DFT results

Compound; Symmetry; Theory; Remark; Energy relative to the composition-weighted average of TiWPt2Si4 and TiWCo2Si4 in their P2/m forms [meV per atom]
TiWCoPtSi4; Cm; r2SCAN; doubtful: the cell and its end members may not have kept one structure; 18.63